Computed values

- O3 on fluorinated α-Al2O3(1-102) (8.2 terminal and 8.2 bridging F per nm²), coverage 0.82 per nm², intact: r2SCAN+rVV10 (remark: the surface is metastable, as it has a lower form; a bond of the surface opens) adsorbate charge state from Bader charge analysis (net charge, electron gain negative) 0.03 e, shift in the local vacuum level above the surface upon adsorption -1.83 eV
- reaction Cu(P(CH3)3)(Cp)* → Cu(cyclo[CCHCHCHCH])(P(CH3)3)* + H* on Al/Cu-terminated θ-CuAl2(101): r2SCAN+rVV10//rev-vdW-DF2 (remark: the same calculation in rev-vdW-DF2 missed its lab check; a bond is so stretched that an adsorbate may be little more than its pieces) reaction barrier measured from the adsorbed reactant 1.08 eV